| formula | symmetry | system | theory | remark | result |
|---|---|---|---|---|---|
| CuPdRhS4 | Imma | (101) surface, ending in Rh over Cu | r²SCAN | - | E_vac − EF 4.27 eV |
| Ca4Nb2O9 | P21/c | Vac(Ca), 4e site at (0.41, 0.05, 0.16), most favorable growth conditions for the defect | r2SCAN with HSE06 band edges | By its imaginary polar vibration the perfect crystal would distort at 0 K, and these numbers are for the undistorted form | formation energy E_f of the defect with charge -2 for a Fermi level at the top of the valence band 5.67 eV |